r2SCAN+rVV10 run on ordered TiCl1.5I1.5 (Pm, no. 6) (remark: doubtful: it includes the strain energy of another functional's geometry) finished: E_f = -1.6 eV/atom
PBE run on ordered Ga0.5Al0.5P (R3m, no. 160), under biaxial strain of +1% in the (11-20) plane finished: atomic volume = 21 Å3/atom
PBE run on HgTiNSb (P3m1, no. 156) finished: E_f = 0.2 eV/atom
LDA run on ordered Sn0.125Ge0.875 (P-43m, no. 215) finished: bulk modulus K = 67 GPa
PBE run on InBP2 (P-4m2, no. 115), under biaxial strain of +2% in the (001) plane finished: cell parameter a = 3.666 Å, lattice parameter c = 5.515 Å, calculated density = 4.201 g/cm3, avg. NN distance rNN = 2.210 Å, minimum distance from In to its nearest neighbors = 2.508 Å, longest In–neighbour distance in the first coordination sphere = 2.508 Å
PBEsol run on ordered Sc0.5Al0.5N (P3m1, no. 156) (remark: without LO-TO splitting) finished: highest-frequency Γ mode without LO–TO splitting = 662 1/cm
PBEsol run on NaLiMn2O4 (P2, no. 3), uniaxial strain ∥ [001]: -1% finished: longest O–neighbour distance in the first coordination sphere = 2.349 Å, mean ε_trans = 0.242 %
LDA run on Mn2FeSi (Fm-3m, no. 225) (remark: not the ground state) finished: atomic volume = 10 Å3/atom
PBEsol run on LaMn4Ga8 (I4/mmm, no. 139) finished: near-Fermi-level density of states (DOS, window half-width ≈ 0.4 eV) = 0.604 states/eV per atom, spin polarization ratio near the Fermi energy = -15.66 %, highest spin magnetic moment among all atomic sites = 2.218 μ_B
r2SCAN+D4 run on Mg5Zn2O7 (C2/m, no. 12), uniaxial strain ∥ [010]: +4.5% finished: harmonic mean of the directional hole effective masses = 2.124 m₀
r2SCAN+rVV10 run on Co2PtPd (P4mm, no. 99) finished: magnetization M = 1.2 μ_B/atom
LDA run on TaWSe4 (P2/m, no. 10) finished: atomic volume = 20 Å3/atom